| Crystal | Symmetry | Theory | Electron effective mass m* [m0] |
|---|---|---|---|
| AgNa2LaI6 | R3 | AM05 | 1.28 |